B2Ni3Pd [Fmm2, #42], -2% [100] uniaxial strain by r²SCAN -> cell length a 4.303 Å, cell parameter along the b axis 7.239 Å, lattice parameter c 7.182 Å, theoretical density 9.029 g/cm3, nearest-neighbor distance averaged over all atoms 2.143 Å, shortest Ni–neighbor distance in the first coordination shell 2.122 Å
Pb5S2SeTe2 [I4mm, #107], +0.8% (110) biaxial strain by r²SCAN -> cell length a 4.433 Å, lattice parameter c 32.23 Å, theoretical density 7.521 g/cm3, nearest-neighbor distance averaged over all atoms 2.937 Å, shortest Se–neighbor distance in the first coordination shell 2.860 Å, longest Se bond length in the first coordination shell 3.151 Å
C6H16O14 [P-1], at 1 GPa by HSE06+D3 -> cell length a 6.047 Å, cell parameter along the b axis 6.827 Å, lattice parameter c 7.154 Å, theoretical density 2.060 g/cm3, nearest-neighbor distance averaged over all atoms 1.049 Å, shortest H–neighbor distance in the first coordination shell 0.972 Å
ZnSnSb2 [I-42d], -1% biaxial strain in the (110) plane by HSE06 -> cell length a 6.312 Å, lattice parameter c 12.56 Å, theoretical density 5.677 g/cm3, nearest-neighbor distance averaged over all atoms 2.684 Å, shortest Sn–neighbor distance in the first coordination shell 2.808 Å, longest Sn bond length in the first coordination shell 2.818 Å; vs experiment: unstrained ZnSnSb2 (chalcopyrite, I-42d): a = 6.273, c = 12.546 Å (298 K), density 5.752 g/cm³ (X-ray)
1T-ZrSe2 [P-3m1], at 0.5 GPa by r2SCAN+D3(BJ) -> cell length a 3.775 Å, lattice parameter c 6.107 Å, theoretical density 5.491 g/cm3, nearest-neighbor distance averaged over all atoms 2.685 Å, ⟨dNN⟩ (Zr site, 6-fold coordination) 2.685 Å; vs experiment: ZrSe2 (CdI2 type, P-3m1) at ambient pressure: a = 3.79, c = 6.18 Å; ZrSe2 (hexagonal, P-3m1) at ambient pressure: density 5.48 g/cm³
Cl6GaW [F-43m, #216] by r²SCAN -> cell length a 9.649 Å, theoretical density 3.447 g/cm3, nearest-neighbor distance averaged over all atoms 2.460 Å
BaO9Pb2Sc4 [R-3m, #166] by r²SCAN -> cell length a 5.777 Å, lattice parameter c 23.57 Å, theoretical density 6.402 g/cm3, nearest-neighbor distance averaged over all atoms 2.173 Å
Co2Nb3NiSi3 [P3m1, #156] by r²SCAN -> cell length a 3.854 Å, lattice parameter c 10.55 Å, theoretical density 6.602 g/cm3, nearest-neighbor distance averaged over all atoms 2.399 Å